Calculated properties

LC-ωPBE gives triclinic SnSc₂Se₂Te₂ [P1] a computed VBM–CBM gap of 4.5 eV.